crystal  symmetry  system  theory  surface energy [J/m²]
SrLa₂Ga₂O₇  I4/mmm  (101) surface plane  r2SCAN meta-GGA  1.24